Computed values

[GGA-PBEsol] amorphous SiO2 with 2.1 OSiMe3/nm² and 2.1 OH/nm², band of the symmetric Si-O stretch of OH bonded to Si (mixed with the bend of OH bonded to Si; one mode per cell), A_cell = 1.5 nm² (remark: not checked against measurements; one small patch, and a learned potential made the glass; rough, from few k-points): in-plane IR intensity per cell (x + y) = 44 km/mol
[HSE] HfO2 (Pca21), Ta on Hf's site next to Y on Hf's site, charge -1, spin 1/2, about C1 symmetry, nucleus: O with 3 Hf at 2.13 to 2.25 Å and 1 Ta at 2.14 Å, 2.14 Å from the atom with the most spin (remark: the electron may be partly the host's own): ¹⁷O A-tensor eigenvalue of smallest magnitude = 4.33 MHz, ¹⁷O principal hyperfine coupling constant (middle by magnitude) = 5.34 MHz, ¹⁷O principal hyperfine coupling constant (largest in magnitude) = -5.72 MHz, A_iso^core(¹⁷O) = 1.37 MHz